First-principles data

At the CHGNet 0.3.0 (machine-learned potential) level, a (001)-oriented Au surface (No. 225) (10.4 Å film) shows a surface energy per unit area of 0.42 J/m². Experimentally, Au (fcc, Fm-3m) has a mean surface energy of 1.4 J/m².
At the PBE0@PBE level, a freestanding sheet of Sn3S4Se2 (No. 12) (1 layer) shows an electron affinity (EA) of 4.67 eV.
At the r2SCAN level, a freestanding sheet of MnP2SnSe5S (remark: doubtful) shows a mh* (harmonic average over directions) of 0.514 m₀.
According to PBEsol, the (11-20) face of MgFeB4 (magnesium iron boride) (No. 191) (9.0 Å film) has a work function Φ of 4.32 eV.
At the LDA level, the (100) surface of Zr6CN5 (C2/m) (4.8 Å film) shows a surface energy per unit area of 3.08 J/m².
According to PBE, the (11-20) face of SrPbCl4 (strontium lead chloride) (No. 166) (7.5 Å film) has a VBM depth below vacuum of 6.27 eV.
According to PET-OMat-S (machine-learned potential), a freestanding sheet of SnGe3C4 (remark: doubtful: the cell and its end members may not have kept one structure) has a mixing energy relative to isostructural GeC and SnC sheets of 39.88 meV/atom.
At the PBE level, a Mo atom occupying a Ta lattice site (Mo_{Ta}) in ferroelectric TaLiO3 (No. 161) (1 in 8) shows a unit-cell parameter a of 5.186 Å, a c lattice constant of 13.91 Å, an average distance from the impurity site to the 6 nearest atoms of 1.980 Å and a per-atom volume change ΔV/V0 of -0.403 %.
At the MS2 level, the (001) surface of WMo2Si6 (C222) (6.6 Å film) (remark: doubtful: it includes the strain energy of another functional's geometry) shows a surface energy per unit area of 2.27 J/m².
At the r2SCAN+SOC level, VSi2 (P3112) shows a density of electronic states g(E) within roughly 0.4 eV on either side of the Fermi level of 0.438 states/eV per atom.
At the vdW-DF-C09 level, Hf3Mo2WN6 (hafnium molybdenum tungsten nitride) (No. 189) (remark: doubtful: it includes the strain energy of another functional's geometry) shows an E_mix (ref. HfWN2 and HfMoN2, both P-6m2) of -1.715 meV/atom.
According to PBE, a neutral Fe antisite on the Zr site (Fe_{Zr}) in C15 Fe2Zr (No. 227) (24-atom cell, Fe-rich) has an E_form of 0.11 eV.
At the PBEsol level, a neutral N vacancy (V_{N}) (site 1 of 4) in α-Si3N4 (28-atom cell) shows a mean outward relaxation of the nearest neighbours around the defect of -0.054 Å and a maximum host-atom displacement Δr_max of 0.200 Å.
At the PBE level, YNbSi4 (yttrium niobium silicide) (No. 38) shows a unit-cell parameter a of 3.667 Å, a lattice parameter b of 3.669 Å and a c lattice constant of 15.40 Å.
At the r2SCAN0 level, a freestanding sheet of CdCl2-type NiCl2 (No. 166) (3 layers) shows an electron affinity (EA) of 3.13 eV.
According to LDA, neutral interstitial O (O_{i}) in WRuIr2O8 (tungsten ruthenium iridium oxide) (No. 65) (24-atom cell) has a density of electronic states g(E) within roughly 0.4 eV on either side of the Fermi level of 0.405 states/eV per atom.
According to PBE, TlAs (F-43m) (remark: doubtful) has a density of electronic states g(E) within roughly 0.2 eV on either side of the Fermi level of 0.086 states/eV per atom.
At the PBE+rVV10L level, the (100) surface of TaNbO5 (Pmn21) (7.7 Å film) shows a theoretical electronic band gap of 2.44 eV.
According to LDA, the (101) face of BaCr2As2 (barium chromium arsenide) (No. 139) (11.5 Å film) (remark: not the ground state; doubtful: it includes the strain energy of another functional's geometry) has a surface energy per unit area of 1.27 J/m².
At the HSE06@PBE level, B3NP2 (Imm2) shows a theoretical largest energy gap near the Fermi level of 1.527 eV and a theoretical HOMO-LUMO energy gap ΔEHL of 1.527 eV.
According to PBE+D3(BJ), InS (indium sulfide) (No. 12) has a theoretical electronic band gap of 0.73 eV. When InS (β, orthorhombic, Pnnm) is measured, the band gap is 2.07 eV (indirect).
According to HSE06@PBE, a (001)-oriented perovskite ZrBaS3 surface (6.9 Å film) has a theoretical lowest direct bandgap of 2.806 eV. Experimentally, bulk ZrBaS3 (perovskite, Pnma) has a band gap of 1.73 eV (direct, UV-Vis and photoluminescence).
At the PBEsol level, the (010) face of Mg3Cu5 intermetallic (No. 38) (6.0 Å film) shows a work function Φ of 4.08 eV.
According to PET-MAD-S 1.6 (machine-learned potential), V6BiSb3 (vanadium bismuth antimonide) (No. 160) has a ΔHf of -0.12 eV/atom.